First-principles data

Ca₂MnO₆Sb (space group P2₁/c, No. 14) was studied in r²SCAN, where its enthalpy of formation equals -2.49 eV per atom.
Within r²SCAN+U, Cr₂F₁₂Zn (space group R-3, No. 148) is found to have an enthalpy of formation of -2.35 eV per atom.
Within GGA-PBE, CaHfIr₂ (space group Fm-3m, No. 225) is found to have an enthalpy of formation of -0.56 eV per atom.
Within r²SCAN+U, FeMg₂O₆W (space group P1, No. 1) is found to have an enthalpy of formation of -2.31 eV per atom.